First-principles data

## Ge$_{2}$S$_{3}$Se, 2D sheet, on the lattice of Sn2S3Se
LAK results
remark: doubtful
electron affinity: 5.84 eV

## GeBi2S2Te2, sheet
HSE06@PBE results
electron affinity: 4.59 eV

## WMoS$_{4}$, 2D sheet, +2.25% biaxial strain in its plane
HSE06 hybrid DFT results
electron affinity: 4.30 eV

## CdI$_{2}$, 2D sheet
HSE06@PBE results
electron affinity: 3.47 eV

## W$_{3}$MoS$_{7}$Te, 2D sheet
r2SCAN meta-GGA results
remark: doubtful
electron affinity: 3.74 eV

## BN, 2D sheet, +1% biaxial strain in its plane
rev-vdW-DF2 results
electron affinity: 1.71 eV

## Pb$_{2}$SSe, 2D sheet
SCAN results
remark: doubtful
electron affinity: 2.95 eV

## InS, 2D sheet, +1.5% biaxial strain in its plane
r2SCAN meta-GGA results
electron affinity: 4.42 eV

## BSb, sheet, +1% biaxial strain in its plane
DFT (PBEsol) results
electron affinity: 4.28 eV

## Pt$_{3}$SeS$_{5}$, 2D sheet, +1.5% biaxial strain in its plane
rSCAN results
remark: doubtful
electron affinity: 4.84 eV

## In$_{4}$Se$_{3}$S, 2D sheet
HSE06@PBE results
remark: doubtful
electron affinity: 4.22 eV

## HfSeS, 2D sheet
DFT (PBEsol) results
electron affinity: 5.03 eV

## Hf$_{2}$S$_{2}$SeTe, 2D sheet
r2SCAN meta-GGA results
electron affinity: 4.84 eV

## Bi$_{3}$SbTe$_{6}$, 2D sheet
DFT (PBEsol) results
electron affinity: 4.45 eV

## InGaSSe, 2D sheet, +1% biaxial strain in its plane
MS2 results
electron affinity: 4.41 eV

## BiSBr, 2D sheet, +1.5% biaxial strain in its plane
DFT (PBEsol) results
electron affinity: 5.23 eV

## Bi2As2SeTe5, sheet
rSCAN results
remark: doubtful
electron affinity: 4.26 eV

## PtTe$_{2}$, 2D sheet
HSE06 hybrid DFT results
electron affinity: 3.93 eV

## BiSbTe$_{3}$, 2D sheet
DFT-LDA results
electron affinity: 4.57 eV

## SnSe, 2D sheet
DFT (PBEsol) results
electron affinity: 3.49 eV

## Zr$_{4}$SSe$_{7}$, 2D sheet, -1.5% biaxial strain in its plane
DFT (PBE) results
electron affinity: 5.20 eV

## Bi$_{2}$BrICl$_{4}$, 2D sheet
RPBE results
remark: doubtful
electron affinity: 4.27 eV

## Ge2SeTe, sheet, +0.5% biaxial strain in its plane
r2SCAN meta-GGA results
electron affinity: 3.58 eV

## GaTe, 2D sheet
DFT (PBEsol) results
electron affinity: 3.82 eV

## HfTiS4, sheet, +3% biaxial strain in its plane
HSE06 hybrid DFT results
electron affinity: 5.35 eV

## HfZrS$_{2}$Se$_{2}$, 2D sheet, +2% biaxial strain in its plane
HSE06@PBE results
electron affinity: 4.78 eV

## InGaSe$_{2}$, 2D sheet
r2SCAN meta-GGA results
remark: doubtful
electron affinity: 4.35 eV

## TlGaSe$_{2}$, 2D sheet
HSE06@PBE results
remark: doubtful
electron affinity: 4.10 eV

## GeBiSbS$_{4}$, 2D sheet
DFT (PBEsol) results
electron affinity: 5.01 eV

## GeBiSbTe4, sheet
HSE06 hybrid DFT results
remark: doubtful
electron affinity: 4.90 eV

## ZnS, 2D sheet
DFT (PBE) results
electron affinity: 3.52 eV

## SnZnSe2, sheet
PBE0@PBE results
remark: doubtful
electron affinity: 4.32 eV